Within r2SCAN on HSE06 geometries, Be replacing Ga neighboring Ca replacing Ga in beta-gallium oxide (C2/m) (charge -1, spin 1/2, on the Ga site with 4 O at a mean 1.84 Å and the Ga site with 6 O at a mean 2.00 Å, about C1 symmetry, nucleus: Ca with 6 O at 2.15 to 2.35 Å, part of the defect, 2.33 Å from the atom with the most spin) (remark: the isotropic part lacks core polarization) is found to have an isotropic hyperfine coupling constant a_iso of ⁴³Ca of 2.31 MHz and an anisotropic ⁴³Ca hyperfine constant b (A∥ = a + 2b) of -0.38 MHz.
Ca replacing Ga neighboring Fe replacing Ga in wurtzite gallium nitride (P6₃mc) (charge -1, spin 5/2, about Cs symmetry, nucleus: Ca with 4 N at 2.22 to 2.24 Å, part of the defect, 3.17 Å from the atom with the most spin) was studied in r2SCAN on HSE06 geometries (remark: the isotropic part lacks core polarization), where its isotropic hyperfine coupling constant a_iso of ⁴³Ca equals -0.74 MHz and its anisotropic ⁴³Ca hyperfine constant b (A∥ = a + 2b) equals -0.18 MHz.
Ca replacing Hf neighboring N replacing O in baddeleyite-type hafnium oxide (charge -2, spin 1/2, on the O site with 4 Hf at a mean 2.20 Å, about C1 symmetry, nucleus: Ca with 6 O at 2.18 to 2.36 Å and 1 N at 2.48 Å, part of the defect, 2.48 Å from the atom with the most spin) was studied in DD-PBE0 on HSE06 geometries (remark: the isotropic part lacks core polarization), where its isotropic hyperfine coupling constant a_iso of ⁴³Ca equals -7.26 MHz and its anisotropic ⁴³Ca hyperfine constant b (A∥ = a + 2b) equals -2.65 MHz.
Ca replacing Al neighboring Si replacing Al in alpha-alumina (R3̄c) (charge -1, spin 1/2, about C1 symmetry, nucleus: Ca with 6 O at 2.06 to 2.29 Å, part of the defect, 3.1 Å from the atom with the most spin) was studied in HSE06 (remark: this charge is never the stable one; the isotropic part lacks core polarization), where its isotropic hyperfine coupling constant a_iso of ⁴³Ca equals -0.08 MHz and its anisotropic ⁴³Ca hyperfine constant b (A∥ = a + 2b) equals -0.10 MHz.